Calculated properties

At the rev-vdW-DF2 level, WO<sub>2</sub>I<sub>2</sub> adsorbed on Si-terminated t-WSi<sub>2</sub>(112) (remark: the surface itself rearranges; some starts fell apart, so it may be short-lived) shows a shortest W–Si bond length between adsorbate and surface of 2.55 Å, a nearest-neighbor distance from adsorbate W to surface W of 2.82 Å, a shortest I–Si bond length between adsorbate and surface of 2.85 Å, a shortest O–Si bond length between adsorbate and surface of 1.66 Å, a longest intra-adsorbate W-I bond length of 2.95 Å and a longest intra-adsorbate W-O bond length of 1.99 Å.